Simulation summary

Crystal	System	Theory	Remark	Core-level Hf 4f7/2 binding-energy shift (relative to the substrate's own line) [eV]
amorphous HfO2 with 6.7 OH per nm²	surface Hf atom (bonded to 6 O, and to Cl of the adsorbate; 3.1 Å below the adsorbate-free surface's top heavy atom) beside intact adsorbed InCl3, coverage 0.84 per nm²	PBEsol ΔSCF on r2SCAN+rVV10 geometries	its lab check passed, but had no case like this; one small patch, and a learned potential made the glass; less sure for a transition metal in a compound	0.59